First-principles data

a free-standing (100) film of 5 cation layers cut from rock salt (Fm-3m) MgO, bare; HSE06 on r²SCAN+rVV10 geometries (remark: not checked against measurements; the k-mesh can miss a band edge); VBM depth below the mean vacuum level of the two faces: 6.10 eV; average electron affinity (EA) of the top and bottom surfaces: 1.10 eV; calculated energy gap (counting any surface states): 5.0 eV
gas-phase reaction GeMe3(SiMe3) → GeMe3 + SiMe3; PBE0-D3(BJ); reactant Ge-Si distance to the leaving group: 2.382 Å; total WMBO to the leaving ligand: 0.90; k_rel (relaxed force constant) of the bond undergoing dissociation: 157 N/m; Σq_Bader over the atoms of the leaving ligand, reactant state: 0.18 e; bond snapping energy (electronic, unrelaxed fragments): 313 kJ mol⁻¹
gas-phase reaction MgCp2(PH3) → MgCp2 + PH3; CCSD(T)//PBE0-D3(BJ) (remark: not checked against measurements; a ligand is only loosely held); BDE_298: 7.3 kJ mol⁻¹
t-phase ZrO2 (space group P42/nmc), clamped to the polar phase's (101) plane at -3% biaxial strain, in its own lowest orientation; r²SCAN+rVV10; volume per cation site: 32.77 Å3; mean biaxial stress (tension positive): -10.8 GPa
amorphous InGaZnO_x (In/Ga/Zn molar ratio 2/1/2), O atom (neighbours Zn at 2.00 Å (which has 4 O), Zn at 2.02 Å (4 O), In at 2.18 Å (5 O), In at 2.25 Å (6 O); 2.7 Å from the defect) at an O vacancy (charge 0; the missing O was bonded to 2 Ga and 1 Zn; nearest metals Ga at 1.4 Å, Ga at 1.7 Å, Zn at 2.0 Å, Zn at 3.0 Å and In at 3.2 Å), 1 eV broadening, energy scale calibrated to ZnO's measured peak; r²SCAN with a full core hole (remark: not checked against measurements; a learned potential made the glass); peak absorption cross section at the oxygen K edge (1st peak out of 2): 1.04 Mb; σ_peak (O K-edge, 2nd of 2 peaks): 0.79 Mb
amorphous InGaZnO4 (cooled at 270 K/ps), O atom (neighbours Ga at 1.80 Å (which has 4 O), Zn at 1.94 Å (4 O), In at 2.12 Å (5 O)), defect-free, quenched sample 2; r²SCAN ΔSCF (remark: not checked against measurements; a learned potential made the glass); O 1s XPS binding energy shift vs. the mean over O atoms in the defect-free film: 0.14 eV
amorphous InGaZnO_x (In/Ga/Zn molar ratio 4/1/1), Ga atom (bonded to 5 O; 2.77 Å from the defect) at interstitial H (charge -1; as a hydroxyl; nearest metals Ga at 2.5 Å, In at 2.6 Å, In at 2.7 Å, Ga at 2.8 Å and In at 3.1 Å); LAK on r²SCAN geometries (remark: such values missed their lab check; a learned potential made the glass; metals trap two of the electrons, and in HSE06 such forms are almost never as stable as charge +1; includes a lasting rearrangement of the glass); ⁷¹Ga quadrupolar coupling constant C_Q: 27.0 MHz
ThCr2Si2-type LaPd2As2, r2SCAN structure; LAK + Boltzmann transport with a constant mean free path (remark: the same calculation in r2SCAN missed its lab check); ordinary Hall coefficient R_0 at 295 K in a weak field parallel to a (negative for electron-like carriers): 4.02 ×10⁻¹⁰ m³/C; initial slope dρ_H/dB of the ordinary Hall resistivity at 295 K for B ∥ c (negative if electron-like): 2.26 ×10⁻¹⁰ m³/C; ordinary Hall coefficient R_0 in the weak-field limit at 295 K, averaged over directions (negative for electron-like carriers): 3.43 ×10⁻¹⁰ m³/C
gas-phase reaction MoCl4(PMe3)2 + H2 → MoHCl3(PMe3)2 + HCl; ωB97M(2)//PBE0-D3(BJ) (remark: not checked against measurements; oxidative addition wasn't searched); ΔH‡ (298 K), one step, relative to separated reactants: 105.1 kJ mol⁻¹
methylated a-SiO2 (SiOCH model) with 2.8 Si-CH3 and 1.4 OH per nm², (2,4-dimethylpentadienyl)(ethylcyclopentadienyl)ruthenium adsorbed, 1.45 nm² cell; ωB97M-V//r²SCAN+rVV10 (remark: not checked against measurements; one patch of a glass that a learned potential made; the slab may have a lower form); molecular ΔE_ads (negative for binding): -1.09 eV
H transfer from adsorbed cyclo[CH2CH2CH2CHCH2CH2CHCH] to the Ir(211) surface to form adsorbed cod, cod: 1,5-cyclooctadiene; r²SCAN+rVV10//rev-vdW-DF2 (remark: not checked against measurements); reaction energy with each species adsorbed separately: -0.83 eV
initially adsorbate-free monoclinic HfO2(-111) after uptake of 5.3 HF per nm², removal of one surface atom as HfF4(g), 1.31 nm² cell; rev-vdW-DF2//r²SCAN+rVV10 (remark: not checked against measurements; a rebuilt layer, which a real surface needn't reach; an upper bound); removal energy of the most easily removed site found, with surface species providing any ligands: 6.29 eV
rocksalt-structured AlN with 16.7% of its cation sites taken by Zn and 16.7% by Ti, stress-free, one quasi-random Al32Zn8Ti8N48 cell; r²SCAN (remark: not checked against measurements); a-axis length: 4.129 Å
amorphous Si3N4 film surface with NH2 and NH site densities of 4.3 and 4.3 nm⁻², respectively, reaction [C4H8O]* + Mo(CO)6 → [C4H8O]Mo(CO)5* + CO at a full inhibitor layer of butanal (bound by butanal → C4H8O*; 0.9 per nm²), 1.16 nm² cell, gas at 10 Pa; transition-state theory on HSE06-D3(BJ)//r²SCAN+rVV10 (remark: not checked against measurements; a higher saddle may lie on the way; from a constrained structure, not a true saddle; its edge-sharing tetrahedra may be unusually reactive; one patch of a glass that a learned potential made; the slab has a lower form; with estimated vibrations); log10 of the rate constant from the adsorbed state in s⁻¹ at 250 °C: -13.3
zircon-type HfSiO4, silicon monovacancy (VSi), net spin 3 μB at charge +1 and 2 μB at charge 0; DD-r²SCAN (remark: the same atoms are lower as another defect; the spin is unsure; such values missed their lab check); emission bandwidth at 0 K for electron capture by a center of charge +1: 0.52 eV; emission FWHM at 0 K for hole capture in charge state 0: 0.61 eV
theta-Al2O3, aluminum–oxygen divacancy (VAl–VO), charge 0, spin 1/2, on the Al site with 4 O at a mean 1.77 Å and the O site with 3 Al at a mean 1.83 Å, about Cs symmetry, nucleus: Al with 6 O at 1.88 to 1.96 Å, part of the defect, 3.6 Å from the atom with the most spin; PBEsol on HSE06 geometries (remark: the isotropic part lacks core polarization); isotropic hyperfine parameter a for ²⁷Al: -3.53 MHz; ²⁷Al dipolar hyperfine coupling b (A_∥ = a_iso + 2b): 0.34 MHz
N2O adsorbed on Ru(0001)-(2×2)-O with 0.25 ML O in hcp hollows, coverage 0.99 per nm², reacted: split into N2 (on Ru) and O (on Ru), 1 N-O bond opened; r²SCAN+rVV10 (remark: not checked against measurements; other products may be lower); energy change on reactive adsorption of the gas-phase molecule (negative if exothermic): -3.88 eV
F on O's site in amorphous In-Ga oxide (In:Ga = 1:2), at an O site originally bonded to Ga at 1.94 Å, Ga at 1.97 Å, In at 2.19 Å; DD-PBE0 (remark: a learned potential made the glass; not checked against measurements; one site in one model; includes a lasting rearrangement of the glass); (+/-) defect level below the bottom of the conduction band: -0.52 eV
Ce-doped polar orthorhombic (Pca2_1) ZrO2 with Ce on 12.5% of cation sites, the dopants filling adjacent cation planes normal to the polar phase's c axis in turn, stress-free, Zr28Ce4O64 cell, uniform polarization reversal through the tetragonal structure; r²SCAN+rVV10; mean anion displacement relative to the cations: 0.521 Å; path-averaged Z* per anion: -1.96 e
(110)-oriented Mo with a (2×1) superstructure of O in threefold hollows (one O per two surface Mo atoms), reaction aniline → NHPh* + H* (by N-H scission, on the surface's metal atoms), 1.12 nm² cell; r²SCAN+rVV10 (remark: this method missed its lab check on barriers); E_a from the adsorbed state: 1.14 eV; ΔE_TS (vs. separated reactants): -0.24 eV
amorphous SiC:H with a hydrogen content of 42 at.% (simulation cell Si40C44H60), one triplet O2 molecule, at one cell's lowest site, centred 2.92 Å from the nearest atom of the undisturbed glass, closest contact O to H 2.63 Å; PBE0-D3(BJ) on r²SCAN+rVV10 geometries (remark: not checked against measurements; the glass is a bond-switching model; the search can miss sites where the gas takes an electron or reacts); gas insertion energy E_ins (w.r.t. the free gas, negative for binding): -0.25 eV
P6_3mc GaN with a substitutional Si_Ga concentration of 9.2×10²⁰ cm⁻³ (2.08% of Ga sites), periodic array of neutral dopants, at the undoped r2SCAN lattice, no spin-orbit coupling; TASK on r²SCAN geometries (remark: not checked against measurements); E_F − E_CBM of the pure host at equal electron concentration with a homogeneous compensating background charge: 1.161 eV
non-crystalline TiO2 with 4.1 surface OH groups per square nanometer, reaction [C6H6N]* + MoCl5 → Cl* + [C6H6N]MoCl4 at a full inhibitor layer of aniline (bound by aniline + OH* → C6H6N* + H2O; 2.7 per nm²), less one molecule per cell,, 1.46 nm² cell, gas at 10 Pa; transition-state theory on rev-vdW-DF2//r²SCAN+rVV10 (remark: not checked against measurements; from a constrained structure, not a true saddle; one patch of a glass that a learned potential made; the products lie above the transition state; with estimated vibrations); k_B T² d ln k/dT for the reaction from the adsorbed state at 400 °C: 0.16 eV; log10 of the rate constant from the adsorbed state in s⁻¹ at 400 °C: 12.0; lg of the reactive collision probability at the surface at 400 °C: 0.0
(100)-oriented Si substrate (2×1, every dimer atom bonded to one H) relative to an amorphous SiO2 substrate (4.1 OH/nm²), initial uptake of dimethylbis(methylcyclopentadienyl)hafnium with no inhibitor, precursor at 10 Pa; transition-state theory on rev-vdW-DF2//r²SCAN+rVV10 (no better than guessing on published processes) (remark: this method missed its lab check on sticking probabilities; first steps on ideal surfaces, not a film's selectivity; one patch of a glass that a learned potential made; the slab has a lower form; this approach missed its lab check on selectivity); log10 of the ratio of the uptake rate on H-terminated Si to that on SiO2 at 150 °C: -10.4; log10 of the ratio of the uptake rate on H-terminated Si to that on SiO2 at 250 °C: -8.3; log10 of the ratio of the uptake rate on H-terminated Si to that on SiO2 at 350 °C: -6.9
gaseous GaCl3(SMe2), name: trichloro(dimethyl sulfide)gallium; ωB97M-V//ωB97X-D3(BJ); Ga 4s contribution to the orbital occupied by the extra electron in the fragmented anion: 36 %; Cl 3p contribution to the orbital occupied by the extra electron in the fragmented anion: 34 %; Ga 4p contribution to the orbital occupied by the extra electron in the fragmented anion: 23 %; contribution from outside the free atoms' occupied shells to the added electron's orbital in the fragmented anion: 6 %; r_rms of the excess-electron orbital (fragmented anion): 2.0 Å
gaseous As(OEt)2, name: diethoxoarsenic; CCSD(T)//ωB97X-D3(BJ) (remark: not checked against measurements); IP_vert: 7.59 eV; adiabatic ionization energy: 6.72 eV; electron affinity (vertical): 0.67 eV; adiabatic electron affinity (AEA): 1.02 eV; vertical electron detachment energy of the anion: 1.27 eV
cobalt (0001) with 100% of its fcc hollows filled by adsorbed H, HfCl4 adsorbed, 0.84 nm² cell; r²SCAN+rVV10 (remark: not checked against measurements); molecular ΔE_ads (negative for binding): -0.48 eV
the reaction HCHO* → HCO* + H* on Si-terminated C49-TiSi2(021) (axes a < c < b); harmonic transition-state theory on r²SCAN+rVV10//rev-vdW-DF2 (remark: the same calculation in rev-vdW-DF2 missed its lab check on barriers); log10 of the site-normalized backward rate constant in s⁻¹ at unit coverages, 300 °C: 5.9; log10 of the reaction probability per gas-surface collision at 300 °C: 0.0
CuAu-ordered GaAlAs2 (P-4m2), interstitial P, an ordered alloy; r²SCAN; r_min(P–Ga), charge state q = +1: 2.24 Å; r_min(P–As), charge state q = 0: 2.30 Å; r_min(P–Ga), charge state q = -1: 2.26 Å
an isolated pair of neutral V and Br atoms, lowest electronic state found, relative to the separate atoms; scalar-relativistic r²SCAN (remark: not checked against measurements; r2SCAN's free V atom has a configuration that isn't the lowest in CCSD(T)); interaction energy at a separation of 0.9 Å: 184.9 eV; interaction energy at a separation of 1 Å: 117.0 eV; interaction energy at a separation of 1.1 Å: 74.92 eV; interaction energy at a separation of 1.2 Å: 48.80 eV; interaction energy at a separation of 1.3 Å: 31.08 eV; interaction energy at a separation of 1.4 Å: 19.37 eV
h-BN (P63/mmc), vacancy of B next to a vacancy of N, at the measured lattice, charge 0, atom: B with 2 N at 1.44 to 1.49 Å and 1 B at 1.94 Å, 1.3 Å from the defect; PBEsol ΔSCF on r²SCAN geometries (remark: such values missed their lab check, which had only other elements); binding-energy shift of the B 1s photoemission peak from its position in the defect-free material: -0.20 eV
amorphous In-Ga mixed oxide with a molar In-to-Ga ratio of 3:1, O atom (bonded to 2 In and 1 Ga; 2.88 Å from the defect) at interstitial H (charge -1; as a hydroxyl; nearest metals In at 2.6 Å, In at 2.6 Å, In at 3.2 Å, Ga at 3.2 Å and In at 3.3 Å); r²SCAN (remark: not checked against measurements; a learned potential made the glass; it may ionize in a larger cell; metals trap two of the electrons, and in HSE06 such forms are almost never as stable as charge +1; without the cell's charged background, about 0.2 eV higher per unit of positive charge; with the core hole its sign may differ); initial-state O 1s core-level binding energy shift relative to the O average in the defect-free film: -0.04 eV; initial-state oxygen 1s core-electron binding energy minus that of the same atom without the defect: -0.04 eV